Calculated properties

SevenNet-l3i5 (machine-learned potential) run on In3AsSSe2 (space group Pmn21) finished: E_f = -0.44 eV atom⁻¹
r2SCAN-L run on MgSn2 (space group C2/m) (remark: doubtful: it includes the strain energy of another functional's geometry) finished: E_f = 0.06 eV atom⁻¹
r2SCAN+SOC run on Rh2Pt (space group Pnma) (remark: doubtful: it includes the strain energy of another functional's geometry) finished: E_f = -0.02 eV atom⁻¹
GGA-PBEsol run on Cr3Al4 (space group I4/mmm) finished: E_f = -0.09 eV atom⁻¹
WC run on Y2Nb2C3 (space group C2/m) (remark: doubtful: it includes the strain energy of another functional's geometry) finished: E_f = -0.57 eV atom⁻¹
MACE-MPA-0 (machine-learned potential) run on LuSbO4 (space group P4/nbm) finished: E_f = -2.54 eV atom⁻¹
WC run on Sc2TiSnN (space group P4/mmm) (remark: doubtful: it includes the strain energy of another functional's geometry) finished: E_f = -1.19 eV atom⁻¹
HSE run on Hf5Ru4Co (space group P4/mmm) (remark: doubtful: it includes the strain energy of another functional's geometry) finished: E_f = -0.82 eV atom⁻¹
GGA-PBEsol run on Au3Cu (space group P63/mmc) finished: E_f = -0.02 eV atom⁻¹; vs experimental value: Au3Cu (phase not stated): formation enthalpy -16.1 kJ/mol (298 K)
r²SCAN run on NbRu5Si4 (space group P4/mmm) finished: E_f = -0.61 eV atom⁻¹
r²SCAN run on NbWGe2Si2 (space group C2/m) finished: E_f = -0.21 eV atom⁻¹
BEEF-vdW run on B19 VPt (space group Pmma) (remark: doubtful: it includes the strain energy of another functional's geometry) finished: E_f = -0.49 eV atom⁻¹
GGA-PBEsol run on Pb4Cd3S3Se4 (space group Cm) finished: E_f = -0.50 eV atom⁻¹
GGA-PBEsol run on ScBiS2 (space group C2/c) finished: E_f = -1.29 eV atom⁻¹
vdW-DF2 run on Ti3VRu8Ni4 (space group I4/mmm) (remark: doubtful: it includes the strain energy of another functional's geometry) finished: E_f = -0.21 eV atom⁻¹
GGA-PBEsol run on TaMnRuGa (space group F-43m) finished: E_f = -0.34 eV atom⁻¹
GGA-PBEsol run on GaNbO4 (space group Pnc2) finished: E_f = -2.39 eV atom⁻¹
r²SCAN run on Fr2Ni3Te4 (space group Fmmm) finished: E_f = -0.54 eV atom⁻¹
r²SCAN run on Ti4IrCu (space group P4/mmm) finished: E_f = -0.44 eV atom⁻¹
vdW-DF run on RbAgAu2Se2 (space group C2/m) (remark: doubtful: it relaxed to a cell whose proportions differ from the given one's by over 8%) finished: E_f = -0.46 eV atom⁻¹
rev-vdW-DF2 run on cubic HfV2O7 (space group Pa-3) (remark: doubtful: it includes the strain energy of another functional's geometry) finished: E_f = -2.88 eV atom⁻¹
PET-OMAD-S (machine-learned potential) run on MgGa2SiN4 (space group I-42m) finished: E_f = -0.93 eV atom⁻¹
MACE-MPA-0 (machine-learned potential) run on Ir3Ni (space group I4/mmm) finished: E_f = 0.02 eV atom⁻¹
optB86b-vdW run on Bi2PoSe2 (space group R3m) (remark: doubtful: it includes the strain energy of another functional's geometry) finished: E_f = -0.32 eV atom⁻¹
SG4 run on ZrSnMoSe6 (space group P-31c) (remark: doubtful: it includes the strain energy of another functional's geometry) finished: E_f = -0.62 eV atom⁻¹
WC run on La3Cu (space group Pnma) (remark: doubtful: it includes the strain energy of another functional's geometry) finished: E_f = 0.01 eV atom⁻¹
HSE run on Zr4GaC (space group P4/mcc) (remark: doubtful: it includes the strain energy of another functional's geometry) finished: E_f = -0.35 eV atom⁻¹
HSE run on BaCaZnAs2 (space group Cmc21) finished: E_f = -1.15 eV atom⁻¹
r2SCAN+D3(BJ)-ATM run on Zr3Au2Al (space group Fd-3m) finished: E_f = -0.53 eV atom⁻¹
PET-OMAD-S (machine-learned potential) run on YHf4Ru5 (space group P4/mmm) finished: E_f = -0.69 eV atom⁻¹
AM05 run on Ba4SO3 (space group P-43m) finished: E_f = -2.39 eV atom⁻¹
r²SCAN run on Na2Cu2ZrS4 (space group C2/m) finished: E_f = -1.24 eV atom⁻¹